Computed values

r²SCAN+rVV10 gives a surface Ga atom (bonded to 3 O, and to Zn of the adsorbate; 0.1 Å below the adsorbate-free surface's top heavy atom) beside reacted ZnEt2 (split into C2H5Zn (on Ga and O) and C2H5 (on Ga)) on bare β-Ga2O3(010) (coverage 0.73 per nm²) (remark: the surface is metastable, as it has a lower form; other products may be lower) a Ga-O bond length (min) of 1.76 Å, a largest bonded Ga–O distance of 1.89 Å and a bond length between surface Ga and adsorbate Zn of 2.64 Å.